First-principles data

crystal & symmetry & case & method & remark & principal value of A(⁶⁹Ga) closest to zero [MHz] & intermediate-magnitude principal value of the ⁶⁹Ga hyperfine tensor [MHz] & gallium-69 hyperfine parameter along the principal axis of strongest coupling [MHz] \\
\hline
wurtzite GaN & P63mc & Tc on Ga's site, charge +1, spin 1/2, about Cs symmetry, nucleus: Ga with 4 N at 1.94 to 1.98 Å, 3.26 Å from the atom with the most spin & HSE06 & the isotropic part lacks core polarization & 42.0 & 42.7 & 55.5 \\